Simulation summary

Q: What does GGA-PBEsol give for Nb₄VCN₄ (P6̄m2, No. 187)?
A: The formation energy is -1.09 eV/atom.

Q: What does HSE give for LuRu₂P₂ (I4/mmm, No. 139)?
A: The formation energy is -1.22 eV/atom.

Q: What does SevenNet-0 (machine-learned potential) give for Mg₃ZnSe₄ (Cmmm, No. 65)?
A: The formation energy is -1.01 eV/atom.

Task: estimate the HSE result for Pb₄Si₃C (P3m1, No. 156).
Answer: formation energy 0.80 eV/atom

Task: estimate the MS-B86bl result for MgZnAl (I4mm, No. 107).
Answer: formation energy -0.02 eV/atom

Task: estimate the GGA-PBEsol result for Al₃GaPSb₃ (Amm2, No. 38).
Answer: formation energy -0.15 eV/atom

Task: estimate the HSE result for MgLaPdAg (R3m, No. 160) (remark: doubtful: it includes the strain energy of another functional's geometry).
Answer: formation energy -0.59 eV/atom

Task: estimate the r²SCAN result for YIrAl (P6̄2m, No. 189).
Answer: formation energy -0.99 eV/atom